Calculated properties

Calculations on the PdMg5 (101) surface in P4/mmm (12.4 Å thick) with DFT-r2SCAN yield a mean NN distance of 2.876 Å, an extent of the slab's atomic coordinates along the surface normal of 11.76 Å and a shortest nearest-neighbor distance of 2.626 Å.

With DFT-r2SCAN, we obtain for Cl substituting for I (site 1 of 4) in NaCa2TlI6 in Amm2 (1 in 18) a calculated largest gap near EF of 3.839 eV and a calculated energy of the lowest unoccupied state relative to the highest occupied state of 3.839 eV.